Within VASP (PBEsol), Be-doped BAs (10^18.76 cm⁻³) grown at 900 °C with an anion share of 0.5 is found to have a log₁₀ of the free-hole density nh in cm⁻³ of 18.76, an acceptor ionization energy of 0.0454 eV, a log10 of the solubility limit in cm⁻³ of 19.87 and a dopant supersaturation of -0.464 eV.

SnSe, doped with 10^19.9 cm⁻³ Na, grown at 700 °C with anion share 1 and 10^−2.5 bar of hydrogen, annealed at 275 °C was studied in HSE (33% exact exchange) defect energies in mass action, where its log₁₀ of the free-hole density nh in cm⁻³ equals 20.05, its log₁₀ of the concentration of compensating charges in cm⁻³ equals 17.02 and its dopant supersaturation equals -0.0579 eV.

Within VASP (PBEsol with hybrid band edges), GaP, doped with 10^18.5 cm⁻³ Mg, grown at 700 °C with anion share 0.2 and 10^−2 bar of hydrogen, annealed at 500 °C is found to have a log₁₀ of the free-hole density nh in cm⁻³ of 17.30, a log10 of the solubility limit in cm⁻³ of 16.93 and a dopant supersaturation of 0.329 eV.

Within VASP (PBEsol), CuInSe2, doped with 10^15.7 cm⁻³ Zn, grown at 450 °C with anion share 0.8 and copper share 0.5 is found to have a log₁₀ of the free-hole density nh in cm⁻³ of 20.55, a log₁₀ of the concentration of compensating charges in cm⁻³ of 18.21 and a dopant supersaturation of -0.770 eV.